* the reaction H2O2* → OOH* + H* on Mo(110) precovered with 1.8 CH2CHCHCH2 per nm², 1.12 nm² cell: r²SCAN+rVV10//rev-vdW-DF2 (remark: the same calculation in rev-vdW-DF2 missed its lab check on clean surfaces' barriers; the layer has a lower arrangement that the search missed; only an estimate, as no saddle converged; a reactant or product has no intact minimum) energy of the transition state relative to the gas-phase reactant -0.58 eV
* the reaction CH3CH2OH* → CH3CH2O* + H* on Ru(0001) precovered with 2.9 PF3 per nm², 1.02 nm² cell: RPBE//rev-vdW-DF2 (remark: any barrier to entering the layer is left out) energy of the transition state relative to the gas-phase reactant 0.88 eV
* SiH$_3$N(CH$_3$)$_2$* → SiH$_2$N(CH$_3$)$_2$* + H* on Br-precovered, Si-terminated tetragonal WSi$_2$(112) (6.4 Br/nm²), 1.24 nm² surface supercell: rev-vdW-DF2 (remark: this method missed its lab check on clean surfaces' barriers; the layer has a lower arrangement that the search missed; the surface itself rearranges; the layer rearranges into a higher form than its reference, and a lower one may exist; DFT didn't follow the whole path) energy of the transition state relative to the gas-phase reactant 0.58 eV
* surface reaction SiH$_2$I$_2$* → SiHI$_2$* + H* over CoSi(100) (Co/Si termination) at an iPr-dad coverage of 0.6 per nm², 1.56 nm² cell, iPr-dad: 1,4-diisopropyl-1,4-diazabutadiene: RPBE//rev-vdW-DF2 energy of the transition state relative to the gas-phase reactant -0.86 eV
* surface reaction Al(CH$_3$)$_2$Cl(ads) → Al(CH$_3$)$_2$(ads) + Cl(ads) on Al/Ni-terminated NiAl(110) initially covered with CO at 8.5 per nm², 0.94 nm² surface supercell: r²SCAN+rVV10//rev-vdW-DF2 (remark: the same calculation in rev-vdW-DF2 missed its lab check on clean surfaces' barriers; the saddle has no imaginary mode on a rigid slab; any barrier to entering the layer is left out) energy of the transition state relative to the gas-phase reactant -0.23 eV
* bond-breaking step (CH$_3$)$_3$CNH$_2$* → CH$_3$C(CH$_2$)(CH$_3$)NH$_2$* + hydrogen adatom on rhodium (111) with a preadsorbed PF$_3$ density of 3.0 nm⁻², 1.01 nm² surface supercell: optB88-vdW//rev-vdW-DF2 (remark: the same calculation in rev-vdW-DF2 missed its lab check on clean surfaces' barriers; any barrier to entering the layer is left out) energy of the transition state relative to the gas-phase reactant -0.86 eV
* MoF$_6$* → MoF$_5$* + F* step on Si-terminated t-MoSi$_2$(112) at a CH$_3$ precoverage of 6.5 nm⁻², 1.24 nm² surface supercell: r²SCAN+rVV10//rev-vdW-DF2 (remark: the same calculation in rev-vdW-DF2 missed its lab check on clean surfaces' barriers; the layer has a lower arrangement that the search missed; the saddle has no imaginary mode on a rigid slab; the surface itself rearranges; the layer rearranges into a higher form than its reference, and a lower one may exist; may include a further rebuilding of the surface; any barrier to entering the layer is left out; the saddle is mainly another motion than the bond's breaking) energy of the transition state relative to the gas-phase reactant -0.92 eV
* reaction Ni(iPr-amd)2* → Ni(iPr-amd)* + iPr-amd* on Ni/Si-terminated NiSi(111) precovered with 3.9 I per nm², 1.54 nm² cell, iPr-amd: N,N'-diisopropylacetamidinate: RPBE//rev-vdW-DF2 (remark: the surface itself rearranges; the layer rearranges into a higher form than its reference, and a lower one may exist; close to its periodic image, so may depend on the cell's size; the path may rise further; a lower path may have been missed; getting through the layer probably has a higher barrier; only an estimate, as no saddle converged) energy of the transition state relative to the gas-phase reactant 3.90 eV
* Si$_3$H$_8$(ads) → SiH$_3$SiH$_2$(ads) + SiH$_3$(ads) on CoSi$_2$(111) (Si termination, Co precoverage 5.4 nm⁻²), 1.12 nm² surface supercell: r²SCAN+rVV10//rev-vdW-DF2 (remark: the same calculation in rev-vdW-DF2 missed its lab check on clean surfaces' barriers; the program warned about an electronic state; the path may rise further; only an estimate, as no saddle converged) energy of the transition state relative to the gas-phase reactant -2.81 eV
* the reaction SiH2Cl2* → SiH2Cl* + Cl* on Si-terminated Mo3Si(110) precovered with 5.9 I per nm², 1.35 nm² cell: rev-vdW-DF2 (remark: this method missed its lab check on clean surfaces' barriers; the saddle has no imaginary mode on a rigid slab; the layer rearranges into a higher form than its reference, and a lower one may exist; any barrier to entering the layer is left out; DFT didn't follow the whole path) energy of the transition state relative to the gas-phase reactant 1.59 eV
* splitting of Al(CH$_3$)F$_2$* into co-products AlF$_2$* and CH$_3$* on the (111) face of platinum: rev-vdW-DF2 (remark: this method missed its lab check) energy of the transition state relative to the gas-phase reactant -1.69 eV
* the reaction Nb(CH3)3Cl2* → Nb(CH3)3Cl* + Cl* on Si-terminated NbSi2(10-12) precovered with 9.8 H per nm², 1.53 nm² cell: rev-vdW-DF2 (remark: this method missed its lab check on clean surfaces' barriers; the saddle has no imaginary mode on a rigid slab; the surface itself rearranges; the layer rearranges into a higher form than its reference, and a lower one may exist) energy of the transition state relative to the gas-phase reactant -0.58 eV, energy of the transition state less that on the clean surface, both relative to the gas 0.88 eV